Simulation summary

| Compound | Space group | Case | Method | Effective polar phonon frequency in energy units [meV] |
|---|---|---|---|---|
| NaMo2O4 | P-1 | temperature: 900, bands: hse06, carriers: electrons, doping: 19 | phonons at Γ and the response to a field (r2SCAN) | 40 |